Simulation summary

crystal & symmetry & theory & remark & bulk modulus B [GPa] \\
\hline
W₂GeSi₃ & Cm, #8 & PBEsol & - & 222 \\
BaSrBiI & R3m, #160 & HISS & - & 21 \\
MoTi₅C₄Si₂ & P3m1, #156 & SevenNet-l3i5 (machine-learned potential) & - & 204 \\
Al₃AsSb₂ & Imm2, #44 & PET-MAD-S 1.6 (machine-learned potential) & - & 55 \\
Y3AlN & Pm-3m & LDA & - & 101 \\
Nb₂In & I4/mmm, #139 & SevenNet-0 (machine-learned potential) & - & 123 \\
MgV₂F₆ & C2/m, #12 & rVV10 & not the ground state & 42 \\
Ga₂Al₂Te₅Se & P1, #1 & PET-MAD-S 1.6+D3(BJ) (machine-learned potential) & - & 29 \\
Ti₃Pt₂CoAl₃ & P6̄2m, #189 & HISS & - & 185 \\
AlGeTe3 & P-31m & LDA & - & 30 \\
Ta2CO & P4/mmm & PBEsol & - & 303 \\
TiHfNbC₃ & Imm2, #44 & PBEsol & - & 278 \\
MgZrZn & P4/nmm, #129 & HISS & - & 66 \\
Ca₂PdAl₃ & R3̄m, #166 & PBEsol & - & 72 \\
SrMgGa₂Al & I4̄m2, #119 & PBEsol & - & 53 \\
Ag₂GaInS₄ & I4̄, #82 & PBEsol & - & 68 \\
Au₄CuAl & Cmmm, #65 & PBEsol & - & 163 \\
Co4Pt5 & I4/mmm & PBEsol & - & 252 \\
Cu2HgGeSe2Te2 & Fmm2 & PET-OMAD-S (machine-learned potential) & - & 56 \\
BaMgO₂ & Cmcm, #63 & PBEsol & - & 94 \\
FrAg₃S₂ & P3̄m1, #164 & PET-MAD-S 1.6 (machine-learned potential) & doubtful: it relaxed to a cell whose proportions differ from the given one's by over 8% & 15 \\
ZrInSn₂ & P4/mmm, #123 & PBEsol & - & 81 \\
Sc₂Ni₂Zn & Immm, #71 & PBEsol & - & 118 \\
Sc₂GaSi₂ & P4/mbm, #127 & PBEsol & - & 102 \\